[DFT (PBEsol)] Cd₂ZnSeTe₂ (space group P3m1), V_Te× defect (next to 1 Cd and 3 Zn), 24-atom simulation cell: mean outward relaxation of the nearest neighbours around the defect = -0.064 Å, maximum change in position of a host atom = 1.002 Å
[PBE+D3(BJ)] TaWMo2S8 (space group Pmm2), neutral Mo vacancy (site 2 of 2), 24-atom cell: mean outward relaxation of the nearest neighbours around the defect = 0.023 Å, maximum change in position of a host atom = 0.061 Å
[r2SCAN+D3(BJ)] TaMoS₂Se₂ (space group P6̄m2), V_Mo× defect, 24-atom simulation cell: mean outward relaxation of the nearest neighbours around the defect = -0.004 Å, maximum change in position of a host atom = 0.051 Å
[DFT (r2SCAN)] InGaAl2Sb4 (space group I-42m), neutral In-on-Al antisite, 32-atom cell: mean outward relaxation of the nearest neighbours around the defect = 0.116 Å, maximum change in position of a host atom = 0.117 Å
[PBE+D3(BJ)] ordered WS₁.₅Te₀.₅ (space group P3m1), V_Te× defect, 24-atom simulation cell: mean outward relaxation of the nearest neighbours around the defect = -0.090 Å, maximum change in position of a host atom = 0.122 Å
[DFT (r2SCAN)] K₃TaNb₂O₉ (space group Amm2), V_O× defect (site 4 of 5), 30-atom simulation cell: mean outward relaxation of the nearest neighbours around the defect = 0.197 Å, maximum change in position of a host atom = 0.284 Å
[DFT (PBEsol)] cubic gallium nitride, V_Ga× defect, 32-atom simulation cell: mean outward relaxation of the nearest neighbours around the defect = 0.182 Å, maximum change in position of a host atom = 0.182 Å
[DFT (PBE)] ordered Mg₀.₅Zn₀.₅S₀.₅Se₀.₅ (space group P3m1), V_Mg× defect (next to 1 S and 3 Se), 48-atom simulation cell: mean outward relaxation of the nearest neighbours around the defect = -0.164 Å, maximum change in position of a host atom = 0.221 Å
[DFT (PBEsol)] ordered Hf₀.₅Zr₀.₅N (space group P6̄m2), Zr_Hf× defect, (0001)-oriented, in-plane biaxial strain of -1.2%, supercell size 36 atoms: mean outward relaxation of the nearest neighbours around the defect = 0.021 Å, maximum change in position of a host atom = 0.021 Å
[DFT (PBE)] Al₂NP (space group P3m1), P_Al× defect (3-fold site), 36-atom simulation cell: mean outward relaxation of the nearest neighbours around the defect = 0.420 Å, maximum change in position of a host atom = 0.538 Å
[DFT (PBEsol)] ordered Ga₀.₅Al₀.₅As (space group P3m1), As_Ga× defect (site 1 of 3), 48-atom simulation cell: mean outward relaxation of the nearest neighbours around the defect = 0.103 Å, maximum change in position of a host atom = 0.118 Å
[DFT (PBE)] LuCu₅ (space group F4̄3m), V_Lu× defect, 24-atom simulation cell: mean outward relaxation of the nearest neighbours around the defect = -0.034 Å, maximum change in position of a host atom = 0.035 Å
[PBE+D3(BJ)] ordered W₀.₅Mo₀.₅S₂ (space group R3m), V_S× defect (site 2 of 4), 24-atom simulation cell: mean outward relaxation of the nearest neighbours around the defect = -0.031 Å, maximum change in position of a host atom = 0.042 Å
[DFT (PBE)] ordered W₀.₅Mo₀.₅P₁.₅As₀.₅ (space group Cm), V_As× defect, 36-atom simulation cell: mean outward relaxation of the nearest neighbours around the defect = -0.046 Å, maximum change in position of a host atom = 0.197 Å
[DFT (PBEsol)] CsKMnH₆ (space group F4̄3m), V_K× defect, 36-atom simulation cell: mean outward relaxation of the nearest neighbours around the defect = 0.418 Å, maximum change in position of a host atom = 0.420 Å
[DFT (LDA)] TaNbC (space group P2/m), V_C× defect (next to 4 Nb and 2 Ta), 24-atom simulation cell: mean outward relaxation of the nearest neighbours around the defect = 0.040 Å, maximum change in position of a host atom = 0.079 Å
[PBE+D3(BJ)] Hf₂ZrSe₆ (space group P3̄m1), V_Zr× defect, 36-atom simulation cell: mean outward relaxation of the nearest neighbours around the defect = -0.098 Å, maximum change in position of a host atom = 0.114 Å
[DFT (LDA)] Cd₆S₃SeTe₂ (space group P3m1), Se_Te× defect (site 1 of 2), 36-atom simulation cell: mean outward relaxation of the nearest neighbours around the defect = -0.134 Å, maximum change in position of a host atom = 0.138 Å
[DFT (r2SCAN)] ordered Ga₀.₈₇₅Al₀.₁₂₅As (space group Pm), As_Ga× defect (site 5 of 5), 32-atom simulation cell: mean outward relaxation of the nearest neighbours around the defect = 0.144 Å, maximum change in position of a host atom = 0.165 Å
[DFT (r2SCAN)] Al₃AsSb₂ (space group Cm), V_Sb× defect, 30-atom simulation cell: mean outward relaxation of the nearest neighbours around the defect = -0.260 Å, maximum change in position of a host atom = 0.711 Å
[DFT (PBE)] Co₂AlO₄ (space group Imma), Co_Al× defect, 28-atom simulation cell: mean outward relaxation of the nearest neighbours around the defect = 0.017 Å, maximum change in position of a host atom = 0.027 Å
[PBE+D3(BJ)] MoVS₄ (space group P3̄m1), v_V× defect, 48-atom simulation cell: mean outward relaxation of the nearest neighbours around the defect = 0.074 Å, maximum change in position of a host atom = 0.091 Å
[DFT (PBE)] Ba₂ScTaO₆ (space group P4/mmm), V_O× defect (next to 2 Sc), 30-atom simulation cell: mean outward relaxation of the nearest neighbours around the defect = 0.097 Å, maximum change in position of a host atom = 0.164 Å
[DFT (r2SCAN)] Ga₅AlSb₆ (space group P2), Sb_Ga× defect (site 1 of 3), 24-atom simulation cell: mean outward relaxation of the nearest neighbours around the defect = 0.242 Å, maximum change in position of a host atom = 0.264 Å